Calculated properties

## BaSrSn in #216
PET-OMat-S (machine-learned potential) results
arithmetic mean of the Voigt and Reuss shear moduli: 11.32 GPa
VRH Young's modulus: 28.96 GPa
C11: 44.67 GPa
C12: 10.47 GPa
C44: 8.54 GPa
ν_H: 0.279

## NbRhPb in #216, lattice parameters set to NbRhSn values
DFT-HSE06 results
computed smallest direct gap: 1.699 eV

## Tl3TeBr in C2/m, -1.5% biaxial strain in the (100) plane
DFT-PBEsol results
lowest zone-centre optic mode frequency (negative when imaginary): 15.81 cm⁻¹

## TiMoCN in #25
DFT-PBEsol results
average volume per atom: 10.0 Å³ per atom